Simulation summary

We ran DFT (LDA) on Ca5Mg [P-62m] and found that its calculated E$_{gap}$ is 0.0 eV. We ran TASK on LuMgNO [P4/mmm] (under biaxial strain of +3% in the (110) plane) and found that its calculated E$_{gap}$ is 1.8 eV. We ran DFT (PBEsol) on LiSrIrH$_6$ [F$\bar{4}$3m] and found that its calculated E$_{gap}$ is 3.3 eV. We ran HISS on LaPt$_2$Al$_2$B [P4/mmm] and found that its calculated E$_{gap}$ is 0.0 eV.